DFT results

Compound & Symmetry & Case & Theory & Remark & top zone-centre optical mode [1/cm] \\
\hline
CoNiHg2 & P4/mmm & - & PET-OMat-S (machine-learned potential) & not the ground state; without LO-TO splitting & 175 \\
Ti₄Fe & I4/m, no. 87 & - & hybrid DFT (HSE06) & without LO-TO splitting & 309 \\
Al₃GaO₄ & P1, no. 1 & under uniaxial strain of +2.4% in the [001] direction & DFT (PBEsol) & without LO-TO splitting & 715 \\
BeCdSe2 & Cm & - & DFT (r2SCAN) & without LO-TO splitting & 495 \\
Zn₅NiO₆ & C2/m, no. 12 & - & DFT (PBEsol) & without LO-TO splitting & 499 \\
CdZn₃Se₃Te & Cm, no. 8 & under uniaxial strain of -1.5% in the [001] direction & DFT (r2SCAN) & without LO-TO splitting & 202 \\
YZrO₂ & P4/mmm, no. 123 & - & DFT (PBEsol) & without LO-TO splitting & 442 \\
WNi₄ & R-3m, no. 166 & using the WPd₄ cell parameters & EAM (force field) & without LO-TO splitting & 139 \\
ReTiB2 & Amm2 & - & HSEsol & without LO-TO splitting & 708 \\
Mg2CdZnO4 & R3m & - & MACE-MPA-0 (machine-learned potential) & without LO-TO splitting & 542 \\
K₂CaH₃F & Immm, no. 71 & under biaxial strain of -0.5% in the (001) plane & PET-MAD-S 1.6 (machine-learned potential) & without LO-TO splitting & 1328 \\
Cd₃Ag & Cmmm, no. 65 & - & DFT (r2SCAN) & without LO-TO splitting & 152 \\